{"formula": "CsCl-type LuIr", "xc": "r2SCAN + Boltzmann transport with electron-phonon scattering", "remark": "this method missed its lab check; may not be converged", "phonon-limited electrical resistivity at 295 K [μΩ cm]": 3.42, "EMFP at 295 K (ρλ product / phonon-limited resistivity) [nm]": 56.7}
{"formula": "O-site vacancy in amorphous quaternary In–Ga–Zn–O, In:Ga:Zn = 2:1:3", "case": "averaged over samples", "xc": "HSE06 (relaxed in HSE06) + transition-state theory with r2SCAN prefactors", "remark": "a learned potential made the glass; not checked against measurements", "log₁₀(D / cm² s⁻¹) in charge state +2 at 100 °C": -20.0, "log₁₀(D / cm² s⁻¹) in charge state +2 at 200 °C": -16.0, "log₁₀(D / cm² s⁻¹) in charge state +2 at 300 °C": -13.5, "log₁₀(D / cm² s⁻¹) in charge state +2 at 400 °C": -11.7}
{"formula": "ferroelectric orthorhombic hafnium(IV) oxide", "case": "lutetium substitutional on hafnium (Lu_Hf), lowest formation energy configuration for each q", "xc": "HSE06", "remark": "not checked against measurements", "lowest principal value of the elastic dipole tensor for q = -1, EF = E_VBM (positive = expansive) [eV]": 4.8, "elastic dipole tensor, middle principal component, q = -1, EF at VBM, positive if the defect expands the lattice [eV]": 7.8, "P_max(q = -1, EF = E_VBM), largest eigenvalue of the elastic dipole tensor (positive = expansion) [eV]": 10.4}
{"formula": "a-InGaO (In:Ga = 1:1)", "case": "O atom (bonded to 3 Ga; 3.35 Å from the defect) at interstitial H (charge +1; as a hydroxyl; nearest metals Ga at 2.3 Å, Ga at 2.3 Å, Ga at 2.5 Å, Ga at 2.9 Å and In at 3.2 Å)", "xc": "r²SCAN", "remark": "such values missed their lab check; a learned potential made the glass", "¹⁷O quadrupolar coupling constant C_Q [MHz]": 5.54, "ηQ": 0.80}
{"formula": "AlF2⁺ + O + 2e⁻ channel in electron ionization of gaseous AlOF2", "xc": "r2SCAN-D4//ωB97X-D3(BJ)", "remark": "not checked against measurements", "Eth (thermochemical, 0 K) [eV]": 13.36}
{"formula": "gaseous WCl5(NHMe2)⁺", "case": "singlet, cation of: pentachloro(dimethylamine)tungsten", "xc": "ωB97X-D3(BJ)", "shortest centre–ligand W–Cl bond distance [angstrom]": 2.196, "maximum W–Cl distance (central atom to ligand) [angstrom]": 2.258, "d(W–N) [angstrom]": 2.317, "smallest Cl–W–Cl bond angle [°]": 89, "∠(Cl–W–Cl)_max [°]": 167, "narrowest Cl–W–N angle [°]": 80}
{"formula": "Si(100) 2×1 with both atoms of every dimer bearing one Br", "case": "etch step (*Si)2SiBr2 + H(g) → (*Si)SiHBr2 + *Si• (H• breaking the Si-Si back bond; once the site has reacted with 1 Br2), A = 1.18 nm² per surface cell", "xc": "r2SCAN+rVV10", "remark": "not checked against measurements; includes the strain of a crowded layer; one ligand starts as a bridge to another atom; other bonds change too", "ΔE from the separated reactants to the product [eV]": -1.86}
{"formula": "diamond-cubic Ge", "sg": "Fd-3m", "case": "Zr on Ge's site", "xc": "HSE06", "remark": "a further charge may be stable; this method missed its lab check", "only thermodynamically stable charge state [e]": 0.00}
{"formula": "otherwise H-covered Si(001)-2×1, with its top two layers of Ge", "case": "reaction Cl* + H* → HCl(g) (recombinative desorption) with one atom from each of two neighbouring top atoms that aren't dimerised (GeH-Cl and GeH-H), 2.36 nm² cell", "xc": "ωB97M-V//r2SCAN+rVV10", "remark": "not checked against measurements", "reaction energy ΔEr to the isolated products [eV]": 0.53}
{"formula": "RuCl₂ adsorbate on Ru(0001)", "xc": "r2SCAN+rVV10//rev-vdW-DF2", "remark": "the same calculation in rev-vdW-DF2 missed its lab check", "formation energy referenced to solid Ru and gas-phase HCl and H2 [eV]": -2.02}
{"formula": "substrate-free ZrO2 film 6 cation layers thick, cut parallel to the (001) plane of the tetragonal P42/nmc crystal", "case": "Miller indices referred to a 3.6 × 3.6 × 5.2 Å cell, clean surface", "xc": "r2SCAN+rVV10", "remark": "the same calculation in HSE06 missed its lab check; the k-mesh can miss a band edge", "mean bulk-based ionization potential (IP) of the top and bottom surfaces [eV]": 8.12}
{"formula": "amorphous multicomponent oxide with In, Ga and Zn cations in a mole ratio of 10:1:1", "case": "O atom (bonded to 4 In; 2.99 Å from the defect) (the lower in shift of 2 such) at interstitial H (charge -1; as H on metal; nearest metals In at 1.8 Å, In at 2.1 Å, Ga at 2.9 Å, In at 3.6 Å and In at 3.7 Å)", "xc": "r²SCAN", "remark": "not checked against measurements; a learned potential made the glass; usually not the lowest form at this charge; without the cell's charged background, about 0.2 eV higher per unit of positive charge; with the core hole its sign may differ", "initial-state chemical shift of the O 1s binding energy from its mean in the defect-free film [eV]": -0.35, "initial-state ΔBE(O 1s) vs. the same atom without the defect [eV]": 0.04}
{"formula": "monoclinic HfO2, space group P21/c, doped with barium (3.12% of cation sites) and containing 1.56% compensating oxygen vacancies", "case": "polar-phase (111) in-plane lattice, ε∥ = -1%, this phase in its lowest-energy epitaxial orientation, single quasirandom Hf31BaO63 supercell", "xc": "r2SCAN+rVV10", "remark": "not checked against measurements", "mean strain-clamped static permittivity, electronic plus ionic": 21.6, "strain-clamped static permittivity along the film normal, long axis at ~55° and twofold axis at ~55° to the normal, normal within its acute angle": 19.5, "mean high-frequency relative permittivity": 4.54, "minimum principal value of the static relative permittivity tensor at fixed strain": 15.7, "intermediate principal clamped static permittivity ε^S": 20.8, "largest principal static dielectric constant at fixed strain": 28.3}
{"formula": "substitution of NH3 for H2O in aqueous [Zn(NH3)(H2O)5]²⁺ to form [Zn(NH3)2(H2O)4]²⁺", "xc": "PBE0-D3(BJ)/SMD//B3LYP-D4 with 12 explicit outer waters", "remark": "the same calculation in ωB97M-V/SMD missed its lab check; the method's mean absolute error on like measurements is 2.2 log units", "log K for binding at 25 °C": 4.3}
{"formula": "wurtzite AlN", "sg": "P63mc", "case": "interstitial Ti", "xc": "DD-RSH-CAM", "shortest Ti–N separation, defect charge +4 [angstrom]": 1.80, "shortest Ti–N separation, defect charge +3 [angstrom]": 1.84, "shortest Ti–N separation, defect charge +2 [angstrom]": 2.02, "shortest Ti–N separation, defect charge +1 [angstrom]": 2.12, "shortest Ti–N separation, defect charge 0 [angstrom]": 2.14}
{"formula": "H2O_ads on nickel (111)", "xc": "optB88-vdW//rev-vdW-DF2", "remark": "the same calculation in rev-vdW-DF2 missed its lab check", "adsorption energy E_ads (negative = bound) [eV]": -0.46}
{"formula": "single interstitial Zn atom in a-ZrO2", "case": "εF = Eg/2, referenced to the VBM", "xc": "HSE06 on r2SCAN geometries", "remark": "not checked against measurements; a learned potential made the glass", "preferred charge state [e]": 2}
{"formula": "Pca2₁ Hf0.5Zr0.5O2", "case": "polar-phase (111) in-plane lattice, ε∥ = +2%, this phase in its lowest-energy epitaxial orientation, single quasirandom Hf16Zr16O64 supercell", "xc": "LDA", "remark": "not checked against measurements", "energy difference from the polar Pca2_1 film, E − E_film(Pca2_1) [meV per formula unit]": 0.0}
{"formula": "isolated neutral Mg–Au atom pair", "case": "spin-polarized (unrestricted), lowest state found", "xc": "scalar-relativistic r2SCAN", "⟨S²⟩ at 0.6 Å": 3.76, "⟨S²⟩ at 0.7 Å": 3.75, "⟨S²⟩ at 0.8 Å": 3.75, "⟨S²⟩ at 0.9 Å": 3.76, "⟨S²⟩ at 1 Å": 3.75, "⟨S²⟩ at 1.1 Å": 3.75}
{"formula": "amorphous In-Ga-Zn oxide (In:Ga:Zn = 1:2:1)", "case": "O atom (of a hydroxyl; neighbours Ga at 2.07 Å (which has 5 O), In at 2.23 Å (6 O), In at 2.25 Å (5 O); H at 0.978 Å; 0.98 Å from the defect) at interstitial H (charge +1; as a hydroxyl; nearest metals Ga at 2.5 Å, In at 2.7 Å, Zn at 2.7 Å, In at 2.9 Å and Ga at 2.9 Å)", "xc": "LAK ΔSCF on r2SCAN geometries", "remark": "a learned potential made the glass; without the cell's charged background, about 0.2 eV higher per unit of positive charge", "O 1s XPS binding energy shift vs. the mean over O atoms in the defect-free film [eV]": 1.41}
{"formula": "PF3 adsorbed on Pt(111)", "xc": "rev-vdW-DF2", "ΔE_ZPE,ads [eV]": 0.06, "net charge of the adsorbed species by Bader analysis [e]": 0.28, "ΔΦ (after minus before adsorption) at one adsorbate per 1.29 nm² [eV]": -0.21, "wavenumber of the stiffest harmonic adsorbate mode [cm-1]": 864}
{"formula": "short-circuited Ni(111)/wurtzite Al0.75Sc0.25N(0001)/Ni(111) capacitor", "case": "thickness 8 cation planes, cation-ordered alloy (zigzag chains of the less abundant cation), fcc-Ni strained in plane to the ferroelectric, atomically sharp interfaces, monodomain", "xc": "PBEsol on r2SCAN+rVV10 geometries", "remark": "the same calculation in r2SCAN+rVV10 missed its lab check; includes any change in the interface's bonding", "electron barrier with polarization pointing away from the electrode minus that with it pointing toward the electrode [eV]": -0.28}
{"formula": "the gas-phase dissociative ionization e⁻ + NbI → Nb + I⁺ + 2 e⁻", "xc": "PBE0-D3(BJ)//ωB97X-D3(BJ)", "remark": "not checked against measurements; includes a large, rough spin-orbit shift", "Eth (thermochemical, 0 K) [eV]": 13.53}
{"formula": "diamond (carbon)", "case": "substitutional beryllium (Be_C), total magnetic moment 1 μB for q = -1 and 0 μB for q = -2", "xc": "HISS", "remark": "such values missed their lab check", "structural relaxation energy of the q = -1 state from the atomic positions of the q = -2 state [eV]": 0.39, "S (q = -1, from the q = -2 geometry)": 3.5, "accepting-mode phonon energy ħΩ for charge state -1, along the -1/-2 configuration coordinate [meV]": 109, "structural relaxation energy of the q = -2 state from the atomic positions of the q = -1 state [eV]": 0.44, "S (q = -2, from the q = -1 geometry)": 3.3, "accepting-mode phonon energy ħΩ for charge state -2, along the -1/-2 configuration coordinate [meV]": 135}
{"formula": "the gas-phase dissociative electron attachment e⁻ + AlHEt2 → AlHEt⁻ + C2H5", "xc": "CCSD(T)//ωB97X-D3(BJ)", "remark": "not checked against measurements", "Eth (thermochemical, 0 K) [eV]": 2.21}
{"formula": "SiC (carborundum)", "sg": "F-43m, cubic", "case": "interstitial Frank partial, (111) stacking fault bounded by 1/3⟨111⟩ partials running along ⟨110⟩, minimum-energy core found, arrayed dipoles with a core-to-core spacing of 15 Å", "xc": "r²SCAN", "remark": "not checked against measurements", "minimum relative change in atomic Voronoi volume at the C core, relative to bulk [%]": -13.1, "maximum change in atomic Voronoi volume relative to bulk at the C core [%]": 12.3}
{"formula": "A-lanthanum sesquioxide", "case": "vanadium substitutional on lanthanum", "xc": "r2SCAN with HSE06 band edges", "remark": "less sure for a partly filled d or f shell; r2SCAN misplaces the host's 4f levels; the host's gap may be too narrow; this method missed its lab check", "(-1/-2) thermodynamic transition level above the valence band edge [eV]": 4.63, "(-1/-2) thermodynamic transition level below the conduction band edge [eV]": 0.65}
{"formula": "fluorine-on-oxygen substitutional defect in InGaZnO4 (amorphous, 3 K/ps cooling)", "case": "O site originally coordinated by two Ga at 1.84 and 1.86 Å and one In at 2.20 Å", "xc": "HSE06", "remark": "a learned potential made the glass; not checked against measurements; one site in one model", "(+1/-1) thermodynamic transition level below the conduction band edge [eV]": -0.60}
{"formula": "the reaction Ir(EtCp)(chd)(g) + 13 HCOOH(g) → Ir(s) + 26 CO(g) + 43/2 H2(g)", "case": "chd: 1,3-cyclohexadiene", "xc": "ωB97M-V with measured sublimation enthalpies", "remark": "this method missed its lab check", "change in enthalpy on reaction, ΔH, at 298 K [eV]": 20.52}
{"formula": "Mo2C (molybdenum hemicarbide)", "sg": "Pbcn, orthorhombic", "case": "W solute, rich conditions defined by equilibrium with the elemental solids or by vacancy formation energies falling to zero, other intermetallic or compound phases disregarded", "xc": "RPBE on r2SCAN geometries", "remark": "the same calculation in r2SCAN missed its lab check", "activation energy for Mo-vacancy-mediated diffusion at equilibrium under Mo-rich conditions, referenced to the most stable site [eV]": 5.08, "equilibrium activation energy for diffusion by the Mo vacancy mechanism, relative to its most stable site (C-rich limit) [eV]": 4.81}
{"formula": "vapor-phase ligand metathesis of MoI4 with AlH3 giving MoHI3 and AlH2I", "xc": "PW6B95-D3(BJ)//ωB97X-D3(BJ)", "remark": "not checked against measurements", "molar reaction enthalpy ΔrH at T = 298 K [kJ/mol]": -13.7}
{"formula": "MoO2(NH2)Br2* → MoO2(NH2)Br* + Br* on the Mo/N-terminated β-Mo2N(001) surface", "xc": "RPBE//rev-vdW-DF2", "remark": "this method puts whole depositions too far uphill", "energy of reaction with all species adsorbed separately [eV]": -1.02}